CaHfSe6Y2 [R-3m] was studied in r2SCAN meta-GGA, where its formation energy equals -1.93 eV per atom.
Within r²SCAN+rVV10, AlAsNiSe [P3m1] is found to have a formation energy of -0.57 eV per atom.
Within r2SCAN meta-GGA, CuGaAl2O5 [C2/m] is found to have a formation energy of -2.45 eV per atom.
Within r²SCAN+U, Cu3MgSi4O12 [P21] is found to have a formation energy of -2.41 eV per atom.
O6ScTi3 [P1] was studied in r²SCAN+U, where its formation energy equals -3.33 eV per atom.
Within r2SCAN meta-GGA, BeC2MgSi [P3m1] is found to have a formation energy of -0.15 eV per atom.
Within r²SCAN+rVV10, Y2TaS5 [P-1] is found to have a formation energy of -1.90 eV per atom.
Within r²SCAN+U, CsFeO4 [I41/a] is found to have a formation energy of -0.99 eV per atom.
Measurements on MoO2 (monoclinic, P21/c) find a formation enthalpy of -587.9 kJ/mol, or -2.031 eV/atom (298 K). Within r²SCAN+U, MoO2 [Fm-3m] is found to have a formation energy of -2.08 eV per atom.
Be3Bi2P4 [P1] was studied in r²SCAN+rVV10, where its formation energy equals -0.23 eV per atom.
Within r2SCAN meta-GGA, O6TiZr2 [P2/c] is found to have a formation energy of -3.60 eV per atom.
Within r2SCAN meta-GGA, AlO6TaTi [P21212] is found to have a formation energy of -3.25 eV per atom.